Calculated properties

compound  system  theory  remark  result
cyclo[CH(SiCl)CHCHCHCH] adsorbed on Ru/Si-terminated CsCl-type RuSi(110)  -  optB88-vdW//rev-vdW-DF2  the same calculation in rev-vdW-DF2 missed its lab check  formation energy relative to HCl(g), SiH4(g), CH4(g) and H2(g) 3.27 eV
CH2CHCC adsorbed on Mo/N-terminated β-Mo2N(001)  -  RPBE//rev-vdW-DF2  the same calculation in rev-vdW-DF2 missed its lab check; the program warned about an electronic state  formation energy w.r.t. CH4(g) + H2(g) 5.19 eV
CHCHCHCHCH adsorbed on the Ni(111) surface  -  rev-vdW-DF2  this method missed its lab check  formation energy w.r.t. CH4(g) + H2(g) 4.68 eV
CH3C(C)CHC(C)CH3 adsorbed on the Ru(0001) surface precovered with 9.8 × 10^14 O atoms/cm²  1.02 nm² surface supercell  optB88-vdW//rev-vdW-DF2  the same calculation in rev-vdW-DF2 missed its lab check on clean surfaces  formation energy w.r.t. CH4(g) + H2(g) 6.07 eV; change in adsorption energy relative to the clean surface (positive = weaker binding) 1.28 eV
interstitial H near the interface of SiO2 on the polar faces of GaN  2.4 Å into the amorphous SiO2 from interface 2, the N face, (000-1), of GaN against SiO2, bonded to 1 O at charge +1, bonded to 1 Ga at charge -1, Fermi level at the VBM of GaN, against H2 molecules  HISS  one site in one model; not checked against measurements  defect formation energy in charge state +1 -3.05 eV
the Al adatom on fcc Al(111)  in a larger cell of 150 sites, ideal cut  RPBE  not checked against measurements  formation energy, with the bulk as the reference state 0.77 eV
Ti(NH3)I on N/Ti-terminated TiN(100)  -  r2SCAN+rVV10//rev-vdW-DF2  the same calculation in rev-vdW-DF2 missed its lab check  reaction energy to form it from solid titanium and gaseous HI, NH3 and H2 -2.21 eV
Co(CO)3 on Co/Si-terminated CoSi(100)  -  rev-vdW-DF2  this method missed its lab check; some starts fell apart, so it may be short-lived  reaction energy to form it from solid cobalt and gaseous CH4, H2O and H2 3.54 eV
molecular O2 interstitial defect in a-In2O3  at a site beside a void where it rests at charge 0 as a triplet O2 molecule, with O bonded to In at 2.62 Å, In at 2.64 Å, and O bonded to no metal, Fermi level at the conduction band minimum, against O2 gas  hybrid DFT (HSE06)  a learned potential made the glass; not checked against measurements, and a related check on crystals missed; without dispersion; one site in one model  formation energy in charge state 0 1.43 eV; formation energy in charge state -1 1.00 eV; formation energy in charge state -2 1.03 eV
O2_i molecule in a-In-Ga-Zn-O at an In:Ga:Zn atomic ratio of 1:1:2  void-adjacent site where it sits as triplet O2 in charge state 0, neither O bonded to a metal, E_F at the CBM, relative to O2 gas  DD-PBE0  a learned potential made the glass; not checked against measurements, and a related check on crystals missed; without dispersion; one site in one model  formation energy in charge state 0 1.25 eV; formation energy in charge state -1 0.27 eV; formation energy in charge state -2 -0.20 eV
CH3N(C)CH adsorbed on the Co(0001) surface  -  rev-vdW-DF2  this method missed its lab check  formation energy relative to CH4(g), NH3(g) and H2(g) 3.90 eV
Sc(CH3NC(CH3)NCH2)(Me-amd)2 adsorbed on Sc/Si-terminated ScSi(010) (axes c < a < b)  Me-amd: N,N'-dimethylacetamidinate  rev-vdW-DF2  this method missed its lab check; the program warned about an electronic state  reaction energy to form it from solid scandium and gaseous CH4, NH3 and H2 6.30 eV